LAK with a full core hole on r2SCAN geometries run on amorphous InGaO_x (In/Ga = 3/1), O atom (neighbours In at 2.12 Å (which has 5 O), In at 2.13 Å (5 O), In at 2.21 Å (5 O), In at 2.44 Å (6 O); 1.59 Å from the defect) at an O vacancy (charge +2; the missing O was bonded to 3 In; nearest metals In at 2.3 Å, In at 2.4 Å, In at 2.5 Å, In at 2.8 Å and Ga at 3.7 Å), spectral broadening 1 eV, measured ZnO peak used as the energy calibration standard (remark: such values missed their lab check; a learned potential made the glass) finished: O K-edge XAS peak position (5th of 5 peaks) = 547.0 eV
r2SCAN with half a core hole run on non-crystalline In₂O₃, O atom (of a hydroxyl; neighbours In at 2.17 Å (which has 6 O), In at 2.35 Å (6 O); H at 0.995 Å; 0.99 Å from the defect) at interstitial H (charge +1; as a hydroxyl; nearest metals In at 2.4 Å, In at 2.4 Å, In at 2.8 Å, In at 2.9 Å and In at 3.3 Å), spectral broadening 1 eV, measured ZnO peak used as the energy calibration standard (remark: such values missed their lab check; a learned potential made the glass) finished: O K-edge XAS peak position (5th of 5 peaks) = 545.0 eV
LAK with a full core hole on r2SCAN geometries run on amorphous In-Ga-Zn-O (In:Ga:Zn = 1:1:4), O atom (neighbours Zn at 1.90 Å (which has 3 O), Ga at 1.93 Å (5 O), In at 2.16 Å (4 O); 2.15 Å from the defect) at an O vacancy (charge +2; the missing O was bonded to 1 In and 3 Zn; nearest metals In at 1.6 Å, Zn at 2.5 Å, Zn at 2.5 Å, Zn at 2.7 Å and Ga at 3.0 Å), spectral broadening 1 eV, measured ZnO peak used as the energy calibration standard (remark: such values missed their lab check; a learned potential made the glass) finished: O K-edge XAS peak position (5th of 5 peaks) = 544.0 eV
r2SCAN with a full core hole run on amorphous In-Ga-Zn-O (In:Ga:Zn = 3:1:2), O atom (neighbours In at 2.05 Å (which has 5 O), In at 2.08 Å (5 O), In at 2.20 Å (6 O); 2.98 Å from the defect) at an O vacancy (charge +2; the missing O was bonded to 1 In, 1 Ga and 2 Zn; nearest metals Zn at 2.0 Å, Zn at 2.3 Å, In at 2.6 Å, Ga at 2.6 Å and In at 3.3 Å), spectral broadening 1 eV, measured ZnO peak used as the energy calibration standard (remark: such values missed their lab check; a learned potential made the glass) finished: O K-edge XAS peak position (5th of 5 peaks) = 544.1 eV